DFT results

compound & case & functional & remark & activation energy of the reaction from the adsorbed state, from the local Arrhenius slope at 400 °C [eV] & common logarithm of the forward reaction rate coefficient (per second, from the adsorbed state) at 400 °C & log10 of the reaction probability at 400 °C \\
\hline
a-SiO2 (4.1 OH/nm²) & reaction [C4H9O3P]H* + MoO2Cl2 → [C4H9O3P]MoO2Cl* + HCl at a full inhibitor layer of butylphosphonic acid (bound by BuPO3H2 + OH* → PC4H10O3* + H2O; 3.4 per nm²), surface cell area 1.45 nm², p = 10 Pa & transition-state theory on rev-vdW-DF2//r2SCAN+rVV10 & not checked against measurements; one patch of a glass that a learned potential made; the slab has a lower form; with estimated vibrations & 0.50 & 9.5 & -3.5 \\